With TM, we obtain for an isolated sheet of Cu2TeBr6 (R-3) (1 layer) an electron affinity χ of 4.28 eV.

With r2SCAN+rVV10, we obtain for a (110)-oriented Ti2FePtSb2 surface (I-42d) (6.4 Å film) an electron affinity χ of 4.27 eV.

With r2SCAN+D3(BJ)+SOC, we obtain for a (100)-oriented Ba2CdB2O6 surface (C2/m) (8.5 Å film) an electron affinity χ of 1.11 eV.

Calculations on a (100) film of Rb2NiSb2 (about 7 Å thick (on the ordered crystal's own axes)) with HLE16 yield an electron affinity χ of 2.09 eV.

Calculations on the (110) surface of Y3CuO6 (P-1) (5.8 Å film) with r2SCAN meta-GGA yield an electron affinity χ of 4.62 eV.

Calculations on a (001)-oriented CaPbO3 surface (Pnma) (11.3 Å film) with PBEsol+D3(BJ) yield an electron affinity χ of 5.33 eV.

With BLYP, we obtain for a (010)-oriented AuAsTe4 surface (C2/m) (6.3 Å film) an electron affinity χ of 4.53 eV.

Calculations on a (010)-oriented Rb2Cu2ZrS4 surface (C2/m) (5.7 Å film) with DFT-LDA yield an electron affinity χ of 2.72 eV.

With vdW-DF-C09, we obtain for a (001)-oriented Ca3InN3 surface (Cmcm) (5.0 Å film) an electron affinity χ of 2.59 eV.

Calculations on the (11-20) surface of Al5PSb4 (R3m) (8.5 Å film) with DFT (PBEsol) yield an electron affinity χ of 4.28 eV.

With optPBE-vdW, we obtain for a (100)-oriented Sr2HfS4 surface (Pbam) (7.3 Å film) an electron affinity χ of 3.88 eV.

Calculations on an isolated sheet of ZrSnSe4 (P21/m) (2 layers) with DFT-LDA yield an electron affinity χ of 5.41 eV.

With HSE12s, we obtain for an isolated sheet of NbSe2Cl2 (P-1) (1 layer) an electron affinity χ of 3.85 eV.

With HSE06 hybrid DFT, we obtain for a (100)-oriented TiSiO4 surface (P-421m) (10.9 Å film) an electron affinity χ of 5.16 eV.

Calculations on a (001)-oriented LiCdBO3 surface (P-1) (11.0 Å film) with HSE06 hybrid DFT yield an electron affinity χ of 2.59 eV.

Calculations on a (311)-oriented fluorite CaF2 surface (11.5 Å film) with HISS yield an electron affinity χ of 1.12 eV.

With DFT (PBEsol), we obtain for a (100)-oriented CsKS surface (P4/nmm) (15.1 Å film) an electron affinity χ of 1.14 eV.

Calculations on a (100)-oriented Mg2C3 surface (C2/m) (14.0 Å film) with DFT (PBEsol) yield an electron affinity χ of 3.26 eV.

Calculations on a (11-20)-oriented BaCeN2 surface (P63/mmc) (3.6 Å film) with HISS yield an electron affinity χ of 0.95 eV.

With DFT (PBEsol), we obtain for a (11-20)-oriented Cd3HgTe4 surface (P3m1) (4.6 Å film) an electron affinity χ of 3.37 eV.

Calculations on a (010)-oriented Si surface (C2/m) (7.7 Å film, hydrogen-capped) with DFT-LDA yield an electron affinity χ of 3.33 eV.

With r2SCAN meta-GGA, we obtain for a (100)-oriented InGaWO6 surface (P-421m) (7.0 Å film) (remark: doubtful: the cells may differ in a second way, such as a distortion that only some of them made, so their differences needn't come from the stated change) an electron affinity χ of 5.14 eV.

With r2SCAN meta-GGA, we obtain for a (110)-oriented Cs2KIrF6 surface (Fm-3m) (12.8 Å film) an electron affinity χ of 1.47 eV.

With r2SCAN+D4, we obtain for the (110) surface of Mg2SeTe (I-42d) (17.5 Å film) an electron affinity χ of 3.06 eV.

Calculations on an isolated sheet of Sb6S4Se2Te3 (Cm) (2 layers) with HSE12s (remark: doubtful) yield an electron affinity χ of 4.32 eV.

Calculations on a (010)-oriented LaInO3 surface (P21/m) (8.2 Å film) with TASK yield an electron affinity χ of 1.11 eV.

Calculations on a (101)-oriented scheelite-type YVO4 surface (I41/a) (13.7 Å film) with AM05 yield an electron affinity χ of 2.66 eV.

Calculations on a (100)-oriented YTaIr2Sb2 surface (Pmn21) (11.2 Å film) with r2SCAN meta-GGA yield an electron affinity χ of 3.95 eV.

With HSE06 hybrid DFT, we obtain for a (100)-oriented Ti2VO6 surface (Pnnm) (4.7 Å film) an electron affinity χ of 4.88 eV.

Calculations on an isolated sheet of LiO2Cl (P42/ncm) (3 layers) with HSE12s yield an electron affinity χ of 1.14 eV.

With r2SCAN meta-GGA, we obtain for a (001)-oriented RuPS surface (P21/c) (10.8 Å film) an electron affinity χ of 4.91 eV.

With HSE06 hybrid DFT, we obtain for a (100)-oriented BaAl2S4 surface (I422) (15.3 Å film) an electron affinity χ of 2.40 eV.